According to hybrid DFT (HSE06), Ga1 Li1 S1 Se1 (space group I2_12_12_1) (biaxial ε∥ = -1%, (010) plane) (remark: doubtful: two programs disagree under PBEsol) has a minimum distance from Ga to its nearest neighbors of 2.293 Å.

At the DFT (r2SCAN) level, Al1 Ga1 Mg1 S1 Se1 Te2 (space group P1) (biaxial ε∥ = +0.5%, (010) plane) (remark: doubtful: two programs disagree under PBEsol) shows a minimum distance from Ga to its nearest neighbors of 2.326 Å.